Computed values

crystal	case	functional	remark	result
non-crystalline Si3N4 with 4.3 surface NH2 and 4.3 surface NH per square nanometer	reaction N-[C4H8O]* + HfI4 → N-HfI3* + [C4H8O]I* at a full inhibitor layer of butanal (bound by butanal → C4H8O*; 0.9 per nm²), 1.16 nm² periodic slab, gas held at 10 Pa	transition-state theory on rev-vdW-DF2//r2SCAN+rVV10	not checked against measurements; an unconfirmed saddle; its edge-sharing tetrahedra may be unusually reactive; one patch of a glass that a learned potential made; the product can fall back, so it assumes a further step that takes 1 s; the slab has a lower form; with estimated vibrations	common logarithm of the net per-site reaction rate in s⁻¹ at 150 °C, competition from other reactions ignored -1.1; common logarithm of the net per-site reaction rate in s⁻¹ at 250 °C, competition from other reactions ignored -1.9; common logarithm of the net per-site reaction rate in s⁻¹ at 350 °C, competition from other reactions ignored -4.0
SiMe3(NMe2) adsorbed on α-quartz SiO2(0001) with 9.7 geminal silanols per nm²	coverage 0.70 per nm², intact	RPBE-D3//r2SCAN+rVV10	the same calculation in r2SCAN+rVV10 missed its lab check	E_ads (negative for stable adsorption) -0.73 eV